Simulation summary

crystal	space group	system	method	remark	calculated energy gap [eV]	experiment
Rb₂ClBr	No. 123	(110) surface plane, film 5.8 angstroms in thickness	PBE0@PBE	-	5.78	-
SnGeTe₂	No. 6	-	HSE	-	0.31	-
β-trisilicon tetranitride	-	-	PBE+D3(BJ)	-	4.24	Si3N4 (amorphous): band gap = 5.0 eV (approximate value)
BiVC₂	-	atomically thin sheet	HSEsol	-	1.04	-
Li₄Zn₂SiGeO₈	No. 6	-	vdW-DF	-	3.27	-
orthorhombic indium(II) sulfide	-	-	r2SCAN+D3(BJ)-ATM	-	1.60	band gap = 2.07 eV (β, orthorhombic, indirect)
zinc-blende InP	F-43m	(110) surface, 6.2 Å film	WC	-	0.53	bulk InP (zincblende, F-43m): band gap = 1.34 eV (300 K, direct)
In₂AlP₃	No. 44	(010) surface plane, film 12.2 angstroms in thickness	RPBE	-	1.39	-
SnGe	No. 12	-	r2SCAN+rVV10	-	0.00	-
dimagnesium stannide	-	(111) surface slab, about 12 Å thick, with calcium in place of the outermost magnesium	GGA-PBE	doubtful: the gap is so narrow that the bands may be crossed or inverted	0.07	-
CoAlO3	R-3	-	PBE+U	-	2.63	-
NiSi₂P₃	No. 44	(100) surface plane, film 10.5 angstroms in thickness	optB86b-vdW	-	0.00	-
calcium dichloride	No. 225	-	HSEsol	-	6.17	CaCl2 (Pnnm): band gap = 10.5 eV (single crystal, XPS and quantum yield)
SiGeO4	C2221	(110) surface, 5.0 Å film	GGA-PBEsol	doubtful: the cells may differ in a second way, such as a distortion that only some of them made, so their differences needn't come from the stated change	4.18	-
In2TeSe	R3m	-	PBE+D3(BJ)	doubtful: the gap is so narrow that the bands may be crossed or inverted	0.09	-
bcc indium metal	-	(001) surface plane, film 7.6 angstroms in thickness	revPBE	-	0.00	bulk In (phase not stated): band gap = 0 eV (a metal, no gap)